Calculated properties

SiO2 (amorphous, 4.1 surface OH per nm²), C atom (in C3H8ClOSi; bonded to 3 H and C) of the adsorbed product of the step O-Si(nPr)Cl2* + H2O → O-Si(nPr)Cl(OH)* + HCl (earlier: Si(nPr)Cl3 binds at O-H and loses Cl as HCl), coverage 0.69 per nm² by r2SCAN ΔSCF on r2SCAN+rVV10 geometries (remark: its lab check passed, but had no case like this; one small patch, and a learned potential made the glass; the surface is metastable, as it has a lower form; the product may have lower forms) -> C 1s core-level binding energy (CLBE, from the surface's pre-adsorption vacuum level, aligned to one measured peak) 290.11 eV